Simulation summary

Within DFT (r2SCAN), CdMg5S6 (C2/m, No. 12) is found to have an atomic volume of 18.1 Å³/atom.
N4Ni7Sr3 (Immm, No. 71) was studied in DFT-PBEsol, where its atomic volume equals 15.4 Å³/atom.